Computed values

formula; symmetry; functional; remark; result
B2Al3N3P2; R3m, rhombohedral; r2SCAN; without LO-TO splitting; highest-frequency Γ mode without LO–TO splitting 935 cm-1
MgCdGe2P4; I-4; PBEsol; -; atomic volume 22.0 Å³/atom
KNa4CuO2Se; P4/mmm, tetragonal; MACE-MPA-0 (machine-learned potential); -; bulk modulus 32 GPa
SrPd2Sn2; C2/m, monoclinic; PBEsol; without LO-TO splitting; highest-frequency Γ mode without LO–TO splitting 191 cm-1